Simulation summary

Task: estimate the r2SCAN result for Cs2LiYF6 (space group Fm-3m, no. 225).
Answer: mean atomic volume 17.0 Å^3/atom

Q: What does r2SCAN+U+rVV10 give for TiIrF5 (space group C2/m)?
A: The mean atomic volume is 14.0 Å^3/atom.